Computed values

1. KSn2AsBr2 (11-20) (P-6m2), 6.3 Å film: HSE electron affinity (EA) 4.09 eV
2. ordered W0.5Mo0.5O3 (P4mm), H-on-O substitution (next to 1 Mo), 1 in 24: GGA-PBEsol substitutional energy 2.79 eV
3. PtCu3 (1 1 1) (Pm-3m), 10.8 Å film: GGA-PBEsol (remark: doubtful: it includes the strain energy of another functional's geometry) E_surf 1.71 J/m2
4. Ni2InBi (Pmn21), (100) surface, 8.1 Å film: PW91 density of states N(E) averaged over approximately EF ± 0.2 eV 0.672 states/eV per atom
5. TiH (Fm-3m), neutral Ti vacancy, 54-atom cell, H-rich: r²SCAN defect formation energy 1.03 eV
6. tetragonal hafnium(IV) oxide (1 0 0), 9.0 Å film: LDA (remark: doubtful: it includes the strain energy of another functional's geometry) E_surf 1.96 J/m2
7. alpha-calcium metal: GGA-PBE lattice parameter a 5.528 Å, D_calc 1.576 g/cm^3, average nearest-neighbour interatomic distance 3.909 Å, mean interatomic distance between calcium and its 12 nearest neighbouring atoms 3.909 Å; vs experimental value: a = 5.582 Å (fcc), density 1.55 g/cm³ (fc cubic, 293 K)
8. Bi2Sb2SeTe5 (R3m), Pb-on-Bi substitution (site 1 of 2), 16.7% Pb: PBE+D3(BJ) lattice parameter a 4.281 Å, c 59.39 Å, average bond length at the dopant site (6 nearest neighbors) 3.174 Å, volume change per atom -0.390 %
9. MnS (manganous sulfide) (R-3m), neutral S self-interstitial, 28-atom cell: r²SCAN computed maximum gap around the Fermi energy 1.232 eV, computed gap between the highest occupied and lowest unoccupied levels 1.232 eV
10. BeCd4Se2Te3 (0 1 0) (Cm), 6.5 Å film: PBEsol+D3 (remark: doubtful: it includes the strain energy of another functional's geometry) E_surf 0.54 J/m2
11. Cd3HgS2Se2 (Cm): PET-OMAD-S+D3(BJ) (machine-learned potential) polycrystalline shear modulus in the Voigt-Reuss-Hill approximation 13.36 GPa, Young's modulus (Voigt–Reuss–Hill average) 37.29 GPa, ν_VRH 0.396, vL (polycrystal) 3.549 km/s, transverse elastic wave velocity in the polycrystal 1.476 km/s, Debye temperature from elastic constants 168.4 K
12. galena (PbS) (Fm-3m): GGA-PBE vL (polycrystal) 3.549 km/s, transverse elastic wave velocity in the polycrystal 2.015 km/s, Debye temperature from elastic constants 221.8 K; vs experimental value: longitudinal speed of sound 3460 m/s (NaCl type), transverse speed of sound 1900 m/s (300 K, ultrasonic pulse-echo), Debye temperature 228 K
13. PrYAl4 (F-43m): GGA-PBEsol density of states N(E) averaged over approximately EF ± 0.4 eV 1.585 states/eV per atom, spin polarization near the Fermi level 63.87 %, largest atomic spin magnetic moment 2.091 μB
14. CdTe (cadmium(II) telluride) (Imm2), Sb-on-Te substitution, under +1% of biaxial strain in the (110) plane, 1 in 16: PBEsol+D3(BJ) (remark: doubtful: it includes the strain energy of another functional's geometry) substitutional energy 1.46 eV
15. CrCl3 (C2/m), sheet, 1 layer: LDA (remark: doubtful: it includes the strain energy of another functional's geometry) energy of cleavage 0.12 J/m2
16. Na4IrO4 (0 0 1) (I4/m), 9.4 Å film: GGA-PBEsol work function φ 3.26 eV
17. GaAlN2 (P3m1), (11-20) surface, 7.9 Å film: HSE06@PBE computed band gap Eg 3.29 eV
18. Mg2ZnCl6 (C2/m), ultrathin sheet, 1 layer: HSE06@PBE electron affinity (EA) 2.55 eV
19. Lu2Zn17 (R-3m): GGA-PBEsol E_form -0.21 eV/atom
20. GaAlNAs (11-20) (R3m), 5.3 Å film: LDA IP 4.94 eV
21. Ba2SrTi3O9 (Pm): GGA-PBE lattice parameter a 4.062 Å, cell length b 3.962 Å, c 12.19 Å, angle β between the conventional lattice vectors a and c 90.46 °
22. In2GaPAs2 (Imm2), (100) surface, 8.4 Å film: GGA-PBE electron affinity (EA) 3.99 eV
23. ZrMoS4 (R3m), Ta-on-Zr substitution, 1 in 4: PBE+D3(BJ) substitutional energy 0.76 eV
24. MgSiO3 (magnesium metasilicate) (C2/m): PBE+D3(BJ) (remark: doubtful: it includes the strain energy of another functional's geometry) E_form -2.70 eV/atom; vs experimental value: MgSiO3 (enstatite, Pbca): formation enthalpy -1546.8 kJ/mol (298 K)